First-principles data

Crystal & Space group & Case & Method & Remark & Total energy minus that of the Cm configuration in which 58% of pairs are unlike [meV atom⁻¹] \\
\hline
ordered NbSe$_{0.75}$S$_{1.25}$ & Cm & Cm atomic arrangement with 50% mixed pairs & OFR2 & doubtful: it includes the strain energy of another functional's geometry & 0.939 \\
ordered Hg$_{0.5}$Zn$_{0.5}$Se & Cm & Cm atomic arrangement with 54% mixed pairs & PBEsol & - & 9.594 \\